Simulation summary

BaGa₄O₈Sr (F4̄3m, #216) by HISS (remark: doubtful: it includes the strain energy of another functional's geometry) → energy of mixing from SrGa2O4 and BaGa2O4 in the Fd-3m structure 6.257 meV/atom